First-principles data

Crystal  Symmetry  Method  Result
Sr2Mg  P4/mmm  r2SCAN  states at the Fermi level 1.00 per eV per atom
orthorhombic Sn₃AgSr₂  Pmm2  r2SCAN  plasma frequency 2.86 eV; rms Fermi velocity 5.41 ×10⁵ m/s; resistivity times mean free path 34.6 ×10⁻¹⁶ Ω m²; lowest plasma frequency 2.13 eV; highest plasma frequency 3.27 eV; resistivity times mean free path along best axis 28.0 ×10⁻¹⁶ Ω m²
monoclinic CrBiCa₂O₆  P2₁/m  r²SCAN+U  formation energy -2.3 eV/atom
orthorhombic Sn₃Mn  Cmce  r2SCAN  sizes of spin moments (with spin-orbit coupling, Mn) 3.64 μB
monoclinic Ga₃Mo₄Zr₂C₃  C2/c  r2SCAN  electrons per atom (filled shells, Zr 4d) 2.9; band centre from the Fermi level (filled shells, Zr 4d) -3.07 eV; electrons per atom (filled shells, Mo 4d) 5.1; band centre from the Fermi level (filled shells, Mo 4d) -3.43 eV; electrons per atom (filled shells, Ga 4s) 1.0; band centre from the Fermi level (filled shells, Ga 4s) -7.18 eV
Er7Au2Te2  C2/m  r2SCAN  elastic constant (C44) 40.8 GPa; elastic constant (C55) 35.7 GPa; elastic constant (C66) 42.3 GPa; elastic constant (C15) -0.1 GPa; elastic constant (C25) 1.2 GPa; elastic constant (C35) 1.4 GPa
Sr2GeN2  P42/mbc  r2SCAN  mean Bader basin volume (Sr) 18.0 Å³; mean Bader basin volume (Ge) 20.2 Å³; mean Bader basin volume (N) 18.5 Å³
Gd2Mn2O7  Fd-3m  r²SCAN+U  quadrupole coupling size (Mn) 18.1 MHz; highest NQR line (Mn) 5.44 MHz
orthorhombic Al₅Sb₃Se₃  Pmm2  r²SCAN+rVV10  shear modulus 21.8 GPa; Young's modulus 55.5 GPa; Poisson ratio 0.27; density 3.98 g/cm³; hydrostatic bulk modulus 39.9 GPa; universal anisotropy index 1.1
C2H6ClN5  P212121  HSE06  theoretical band gap 5.8 eV
monoclinic Ga₂LaSr  P2₁/m  r2SCAN  electrons per atom (filled shells, Ga 4p) 2.5; band centre from the Fermi level (filled shells, Ga 4p) -1.36 eV
Rh2ZnGe  Fm-3m  r2SCAN  mean Bader charge (Rh) -0.49 e; mean Bader charge (Zn) 0.55 e; mean Bader charge (Ge) 0.43 e